Compound  Space group  Theory  Density [g/cm3]  Mean NN distance [Å]  Lattice parameter along the a axis [Å]  Lattice constant c [Å]  Cs–neighbour distance averaged over the 11 closest atoms [Å]  K–neighbour distance averaged over the 11 closest atoms [Å]
rhombohedral CsK₃BeBi₂  R3m  HSE  3.545  3.082  6.236  28.26  4.030  4.088